Calculated properties

Within DFT-r2SCAN, ReWB4 [Pmm2, #25] is found to have a net moment of 0.00 μB/atom.
Within DFT-r2SCAN, HgAgBa4GeSb [R3m, #160] is found to have a net moment of 0.00 μB/atom.
Within HSEsol, CuBaBSe3 [P21, #4] is found to have a net moment of 0.00 μB/atom.
ZnH2 (zinc hydride) [P42/mnm, #136] was studied in DFT-r2SCAN, where its net moment equals 0.00 μB/atom.
HfSiSe [P4/nmm] was studied in DFT-r2SCAN, where its net moment equals 0.00 μB/atom.
Within DFT-r2SCAN, Sc7O2N5 [C2/m, #12] is found to have a net moment of 0.00 μB/atom.
Within DFT-PBEsol, Bi2InAuPt3Te [P3m1, #156] is found to have a net moment of 0.00 μB/atom.
Sc4Hf2Si6O19N2 [C2/m] was studied in DFT-r2SCAN, where its net moment equals 0.00 μB/atom.
Within DFT-r2SCAN, Cu3TlS2 [Pbcn, #60] is found to have a net moment of 0.00 μB/atom.
Within DFT-r2SCAN, TiPbTeO6 [Pna21, #33] is found to have a net moment of 0.00 μB/atom.
Within DFT-r2SCAN, Ti5ZnB8 [P-6m2] is found to have a net moment of 0.00 μB/atom.
Zn2MgAs2 [Ibca, #73] was studied in DFT-r2SCAN, where its net moment equals 0.00 μB/atom.
Al2MgSe4 [R-3m, #166] was studied in HSE06+D3, where its net moment equals 0.00 μB/atom.
MoTiGdO6 [P212121, #19] was studied in r²SCAN+U (remark: the magnetic order is undecided), where its net moment equals 0.00 μB/atom.
GaAuTe2 [Ibam, #72] was studied in DFT-r2SCAN, where its net moment equals 0.00 μB/atom.
AuBa2P [Fm-3m, #225] was studied in DFT-r2SCAN, where its net moment equals 0.00 μB/atom.
baryte (barium sulfate) was studied in DFT-r2SCAN, where its net moment equals 0.00 μB/atom.
V5MnO12 [C2, #5] was studied in r²SCANh, where its net moment equals 0.44 μB/atom.
Within r²SCAN+rVV10, W3BS8 [Pmc21, #26] is found to have a net moment of 0.00 μB/atom.
Within DFT-r2SCAN, Mg4CuAg2Li5Ge4Te16 [P1, #1] is found to have a net moment of 0.00 μB/atom.
In2ZnRbP3 [Ama2, #40] was studied in DFT-r2SCAN, where its net moment equals 0.00 μB/atom.
Within r²SCAN+D4, SiTeO4 [P21/m] is found to have a net moment of 0.00 μB/atom.
ReMnB2 [Pmc21] was studied in DFT-r2SCAN, where its net moment equals 0.00 μB/atom.
Ca2N (dicalcium nitride) [R-3m, #166] was studied in optB86b-vdW, where its net moment equals 0.00 μB/atom.
Within DFT-r2SCAN, ReB2-type ruthenium diboride is found to have a net moment of 0.00 μB/atom.
Within r²SCAN+D4, Y2HPO2 [Cmcm, #63] is found to have a net moment of 0.00 μB/atom.
Within DFT-r2SCAN, In8Ba8O19 [Cm, #8] is found to have a net moment of 0.00 μB/atom.
Within DFT-r2SCAN, SnZrO4 [Pc, #7] is found to have a net moment of 0.00 μB/atom.
Sn2Ta [P6222, #180] was studied in DFT-r2SCAN, where its net moment equals 0.00 μB/atom.
Within r²SCAN+rVV10, CuNd2SbSe5 [Pnma, #62] (remark: 4f moments left out) is found to have a net moment of 0.00 μB/atom.
Mo2ScS4Cl3 [P312, #149] was studied in r²SCAN+rVV10, where its net moment equals 0.00 μB/atom.
Within r²SCAN+U+rVV10, NbZrMnK5O5F6 [P4, #75] is found to have a net moment of 0.00 μB/atom.